Ag1 Au2 Zn1 in P4/mmm, tetragonal, at 12 GPa
functional: r2SCAN meta-GGA
mean atomic volume: 15 Å³ per atom